Calculated properties

reduced-density amorphous InGaZnO₄ (ρ = 5.24 g cm⁻³), In atom (with a share of the trapped electrons; neighbours O at 2.16, 2.17, 2.32 and 2.39 Å; nearest metal Ga at 2.64 Å; 2.59 Å from the defect) at an O vacancy holding one H (charge -1; as H on metal; the missing O was bonded to 2 Ga and 1 Zn; nearest metals Ga at 2.0 Å, Ga at 2.2 Å, In at 2.6 Å, Zn at 2.6 Å and Ga at 3.3 Å); r2SCAN meta-GGA (remark: not checked against measurements; a learned potential made the glass; it may ionize in a larger cell; metals trap two of the electrons, and in HSE06 such forms are almost never as stable as charge +1; without the cell's charged background, about 0.2 eV higher per unit of positive charge; with the core hole its sign may differ); In 1s XPS binding energy shift (initial-state approximation) referenced to the mean of all In sites in the defect-free film 0.22 eV; initial-state indium 1s core-electron binding energy minus that of the same atom without the defect -0.45 eV
GaAs, Bi_Ga center, neutral, 1e20 defects/cm³; r2SCAN + T-matrix and Boltzmann transport (remark: this method missed its lab check); average mass-only phonon-defect scattering rate at 0.5 THz 0.049 ns⁻¹; average mass-only phonon-defect scattering rate at 1 THz 1.4 ns⁻¹; average mass-only phonon-defect scattering rate at 1.5 THz 34 ns⁻¹; average mass-only phonon-defect scattering rate at 2 THz 62 ns⁻¹; average mass-only phonon-defect scattering rate at 3 THz 26 ns⁻¹; average mass-only phonon-defect scattering rate at 4 THz 10 ns⁻¹
Si₃₂P₄O₇₄ model of phosphosilicate glass with one phosphorus atom per eight silicon atoms, reaction P-O + NH3 → P-NH2 + H-O of one molecule with one P-O bond, at one 1.55 Å bond picked as typical, with the attacked P bonded to 4 O, and the leaving O to 1 P and 1 Si at an angle of 147° to the bond; r2SCAN+rVV10 (remark: not checked against measurements; the glass is a bond-switching model); energy of the pre-reaction complex relative to the gas-phase molecule and the bare glass -0.40 eV
CH2CH(CH2)O adsorbed on Ir(111); RPBE//rev-vdW-DF2 (remark: the same calculation in rev-vdW-DF2 missed its lab check); E_form (ref. CH₄(g), H₂O(g), H₂(g)) 4.05 eV
clean TiN(100), tricarbonyl(cycloheptatriene)molybdenum adsorbed on a full inhibitor layer of butylphosphonic acid (bound by BuPO3H2 → PC4H10O3* + ½ H2; 5.6 per nm²), 1.78 nm² cell; r2SCAN+rVV10; closest approach of the molecule's O to any inhibitor H atom 2.55 Å; precursor Mo height relative to the top of the undisturbed layer (highest heavy atom) 4.0 Å; net Bader charge of the adsorbed molecule -0.02 e
H-covered 4H-SiC(11-20), reaction H* + H* → H2(g) (recombinative desorption) at two bonded surface atoms (Si-H and C-H), 1.07 nm² cell; r2SCAN+rVV10 (remark: not checked against measurements); ΔE_rxn (separated products) 3.05 eV; ΔE(ads. products), pre-desorption reaction energy 2.97 eV; ΔE_des of the gaseous product 0.08 eV
gaseous TaF3(NH2)⁻, singlet, anion of: amidotrifluorotantalum; ωB97X-D3(BJ); net Hirshfeld charge on the Ta atom 0.18 e; minimum Hirshfeld charge on a single F atom -0.33 e; maximum Hirshfeld atomic charge q_max(F) -0.30 e; Hirshfeld partial charge on the amido ligand -0.25 e
the gas-phase dissociative electron attachment e⁻ + MoO(OH)2 → MoO(OH) + OH⁻; CCSD(T)//ωB97X-D3(BJ) (remark: not checked against measurements; some of this molecule's thresholds have a large triples correction; a ground state's spin is unsure); reaction threshold energy from thermochemistry at 0 K 2.58 eV
α-cristobalite SiO₂(101) with 4.9 Q3 silanols (single Si-OH) per nm², reaction O-AlMe(OiPr)* + O3 → O-Al(OiPr)(OOOMe)* (oxidant's insertion; following O-H* + AlMe2(OiPr) → O-AlMe(OiPr)* + CH4; the grafted Al is bonded to one O and one OH of the surface), 1.63 nm² cell; transition-state theory on rev-vdW-DF2//r2SCAN+rVV10 (remark: not checked against measurements; a barrierless path may exist; a lower path may exist; one determinant describes ozone poorly); lg(r/s⁻¹) per free surface site, gas → TS, 1 Torr, 100 °C 3.6; lg(r/s⁻¹) per free surface site, gas → TS, 1 Torr, 200 °C 3.2; lg(r/s⁻¹) per free surface site, gas → TS, 1 Torr, 300 °C 3.1; lg(r/s⁻¹) per free surface site, gas → TS, 1 Torr, 400 °C 3.0; log₁₀ of the first-order rate constant for reaction from the adsorbed state, in s⁻¹, at 100 °C 11.1; log₁₀ of the first-order rate constant for reaction from the adsorbed state, in s⁻¹, at 200 °C 11.3
gaseous GeH3Cl⁻, doublet, anion of: chlorogermane; ωB97X-D3(BJ); highest Hirshfeld-partitioned spin population at a single H center 0.12; Hirshfeld spin population on the Cl atom 0.21
pre-reaction complex of the gas-phase ligand exchange RhF₆ + AlH₃ → RhHF₅ + AlH₂F, quartet; PW6B95-D3(BJ)//ωB97X-D3(BJ) (remark: not checked against measurements); H_rel (298 K, separated reactants as zero) -461.5 kJ/mol
titanium-doped HfO₂, orthorhombic, space group Pbcn (No. 60), 6.25% cation-site doping, clamped to the polar phase's (111) plane at +2% biaxial strain, in its own lowest orientation, one quasi-random Hf30Ti2O64 cell; r2SCAN+rVV10; cell volume per cation 35.37 Å3; mean in-plane stress (tensile positive) 0.8 GPa
Co(iPr-amd)2/purge/SiH₂I₂/purge thermal ALD process for CoSi₂ on CoSi₂(111) (Si termination), doses: 10 Pa for 2 s then 100 Pa for 10 s, with 5 s purges, iPr-amd: N,N'-diisopropylacetamidinate; a mean-field microkinetic model on RPBE//rev-vdW-DF2 (worse than guessing on published processes) (remark: this model missed its lab check; growth from the precursor alone may be false; the precursor already loosens a ligand as it lands; the model has no sink for the precursor's carbon, so any that stays limits growth; the precursor may be bound too weakly, as this method favours another spin; saturation is unsure, as dense layers rebuild the surface; no growth of CoSi2; that may be false, as this functional puts deposition too far uphill); net growth per cycle of cobalt at a deposition temperature of 400 °C 0.00 atoms/nm²; net growth per cycle of silicon at a deposition temperature of 400 °C 0.00 atoms/nm²
Cl loss from ZrCl₂(NH₂)⁺ to give ZrCl(NH₂)⁺ in the gas phase; ωB97M-V//ωB97X-D3(BJ) (remark: not checked against measurements); 0 K dissociation energy 4.81 eV
hydroxylated monoclinic HfO2(-111), with 2.3 terminal OH and 2.3 bridging OH per nm², C atom (in C12H14Hf; bonded to 3 H and C; 2.4 Å above the adsorbate-free surface's top heavy atom) of the adsorbed product of the step O-H* + O-Hf(MeCp)2(OMe)* → (O)2Hf(MeCp)2* + MeOH (earlier: Hf(MeCp)2Me(OMe) binds at O-H and loses Me as CH4), coverage 0.76 per nm²; r2SCAN on r2SCAN+rVV10 geometries (remark: the product may have lower forms); Bader charge on C in the ground state 0.01 e; QTAIM charge of C in the presence of the core hole, including the hole's charge -1.11 e; number of electrons gained by the adsorbate on core-hole formation from Bader analysis, which overestimates the charge transfer 0.10
V_O–N complex near the a-Al₂O₃/a-InGaZnO₄ interface, 2.0 Å into the amorphous Al2O3 from interface 2; HSE06 hybrid DFT (remark: one site in one model); net spin magnetic moment in charge state -1 0.00 μB; nearest-neighbor distance of the N atom, to Al, charge state -1 1.784 Å; IAO charge on the nitrogen atom (q = -1) -1.16 e